DFT results

formula; case; method; remark; result
aqueous cleavage of the Ge-N bond of Ge(OH)3-NHGeH3 (a cluster model of germanium oxynitride) by HF2⁻; microsolvated by 3 extra waters, 1 mol/L etchant, associative route; LC-ωPBE-D3(BJ)/SMD//B3LYP-D4; "this method missed its lab check; the change with temperature is unreliable"; log10 of the pseudo-first-order Eyring rate constant per bond in s⁻¹ at 80 °C and 1 mol/L etchant 6.8
non-crystalline In–Ga–Zn oxide with [In]:[Ga]:[Zn] = 1:2:1; "Ga atom (bonded to 4 O; 3.86 Å from the defect) at interstitial H (charge -1; as a hydroxyl; nearest metals Ga at 2.4 Å, In at 2.5 Å, Ga at 3.0 Å, In at 3.3 Å and Ga at 3.3 Å)"; r²SCAN; "not checked against measurements; a learned potential made the glass; metals trap two of the electrons, and in HSE06 such forms are almost never as stable as charge +1; includes a lasting rearrangement of the glass; without the cell's charged background, about 0.2 eV higher per unit of positive charge; with the core hole its sign may differ"; "Ga 1s XPS binding energy shift (initial-state approximation) referenced to the mean of all Ga sites in the defect-free film -0.11 eV; Ga 1s binding energy shift in the initial-state approximation, relative to the same atom without the defect 0.02 eV"
CH2CH adsorbed on Si-terminated C54-TiSi2(111); -; RPBE//rev-vdW-DF2; the same calculation in rev-vdW-DF2 missed its lab check; formation energy relative to CH4(g) and H2(g) 2.50 eV
adatom of hydrogen on the TaSi2(10-12) surface terminated by silicon atoms; H coverage 1.0 atoms/nm², lowest-energy site; r2SCAN+rVV10 on rescaled rev-vdW-DF2 geometries; the same calculation in rev-vdW-DF2 missed its lab check on pure metals; hydrogen adsorption energy E_ads referenced to gas-phase 1/2 H2 (negative values are exothermic) -0.41 eV